Calculated properties

With ωB97X-D3(BJ), we obtain for the gas-phase abstraction Sc(Me-amd)Cp2 + OH → Sc(CH3NC(CH2)NCH3)Cp2 + H2O (Me-amd: N,N'-dimethylacetamidinate) a Hirshfeld charge of Sc in the first product of 0.42 e, a length of the newly formed O–H bond in the second product of 0.96 Å, a Mayer bond order between the newly bonded O and H atoms in the second product of 1.00 and a Hirshfeld charge at the O center of the second product of -0.33 e.